{"compound": "SnSi3O8", "space_group": "C2/m, no. 12", "method": "LDA (VWN)", "theoretical VBM–CBM gap [eV]": 3.4}
{"compound": "Hf3Zr2S3Se7", "space_group": "P3m1, no. 156", "method": "HSE06@PBE", "theoretical VBM–CBM gap [eV]": 1.1}
{"compound": "Li2TaNbO6", "space_group": "C2/m, no. 12", "method": "r²SCAN", "theoretical VBM–CBM gap [eV]": 4.1}
{"compound": "CdZnSn2O6", "space_group": "R3, no. 146", "system": "lattice parameters set to MgZnSn2O6 values", "method": "vdW-DF-cx", "theoretical VBM–CBM gap [eV]": 1.4}
{"compound": "Rb2NaSbI6", "space_group": "P4/mmm, no. 123", "method": "WC", "theoretical VBM–CBM gap [eV]": 0.0}
{"compound": "La2NiSiS6", "space_group": "P4/mmm, no. 123", "method": "HSEsol", "theoretical VBM–CBM gap [eV]": 0.0}
{"compound": "MgMnSe2", "space_group": "I41/amd", "method": "HSE", "theoretical VBM–CBM gap [eV]": 2.1}
{"compound": "ScBi2AlO6", "space_group": "R3, no. 146", "method": "BLYP", "theoretical VBM–CBM gap [eV]": 3.0}